DFT results

* a single Ir adatom at a B step (with a triangular microfacet) of Rh(111): transition-state theory on RPBE with PBEsol's prefactor (remark: the same calculation in r2SCAN+rVV10 missed its lab check on barriers; the adatom is metastable, as it's lower once it enters or rearranges the surface) per-path rate constant for adatom hopping on the terrace at 25 °C 1.4e+08 s⁻¹, per-path rate constant for adatom hopping on the terrace at 100 °C 9.6e+08 s⁻¹, per-path rate constant for adatom hopping on the terrace at 250 °C 8.7e+09 s⁻¹, per-path rate constant for adatom hopping on the terrace at 400 °C 2.9e+10 s⁻¹